When NaCl-type LuBi is calculated with r²SCAN+rVV10, the interband ε2 (3 eV) is 14 and the interband ε2 (5 eV) is 10.
We ran r²SCAN+rVV10 on SbP₂O₆F₂ in P-3, trigonal and found that its electrons per atom (filled shells, Sb 5s) is 1.3, its band centre from the valence band top (filled shells, Sb 5s) is -7.71 eV, its electrons per atom (filled shells, Sb 5p) is 1.2, its band centre from the valence band top (filled shells, Sb 5p) is -8.05 eV, its electrons per atom (filled shells, P 3p) is 1.0 and its band centre from the valence band top (filled shells, P 3p) is -7.54 eV.
We ran hybrid DFT (HSE06) on NASICON-type AgTi₂(PO₄)₃ and found that its calculated least direct gap is 3.76 eV and its calculated band gap with spin-orbit coupling is 3.65 eV.
When C4H6AgF6N2Sb in P21/c is calculated with r²SCAN+rVV10, the field gradient Vzz (Ag) is -21.3 ×10²¹ V/m², the field gradient's asymmetry (Ag) is 0.22, the field gradient Vzz (Sb) is -1.88 ×10²¹ V/m², the field gradient's asymmetry (Sb) is 0.16, the quadrupole coupling size (Sb) is 24.7 MHz and the highest NQR line (Sb) is 7.38 MHz.
When intermetallic Pd₅Sn₂ in Ibam, orthorhombic is calculated with DFT (r2SCAN), the calculated band gap is 0.00 eV.
When SrAcGaS₄ (strontium actinium gallium sulfide) in P2₁/m, monoclinic is calculated with r²SCAN+rVV10, the energy of formation is -1.94 eV per atom.
When C22H30CdCl2N10O6S2 in P-1 is calculated with r²SCAN+rVV10, the mean Bader charge (Cd) is 1.22 e, the mean Bader charge (C) is 0.36 e, the mean Bader charge (O) is -0.75 e, the mean Bader charge (N) is -0.78 e, the mean Bader charge (H) is 0.16 e and the mean Bader charge (S) is -0.11 e.
When intermetallic Ca₂In in P6₃/mmc, hexagonal is calculated with DFT (r2SCAN), the absorption of a small sphere in water (400 to 700 nm) is 34 μm²/μm³ and the absorption of a small sphere in water (700 to 1350 nm) is 5.4 μm²/μm³.
When intermetallic K₂TlBi in Pbcm, orthorhombic is calculated with r²SCAN+rVV10, the field gradient Vzz (Tl) is 34.4 ×10²¹ V/m², the field gradient's asymmetry (Tl) is 0.29, the field gradient Vzz (Bi) is 30.3 ×10²¹ V/m², the field gradient's asymmetry (Bi) is 0.31, the quadrupole coupling size (Bi) is 309 MHz and the highest NQR line (Bi) is 51.1 MHz.
We ran DFT (r2SCAN) on MgCoNiSn in F-43m and found that its states at the Fermi level is 0.27 per eV per atom.
When Cu4Au4Al3 in I4/mmm is calculated with DFT (r2SCAN), the permittivity at 633 nm (ε1) is -18 and the permittivity at 633 nm (ε2) is 14.
When LiTaO3 in R3m is calculated with r²SCAN with spin–orbit coupling, the valence spin splitting is 0.00 meV, the conduction spin splitting is 120 meV and the conduction spin splitting coefficient α is 0.33 eV Å.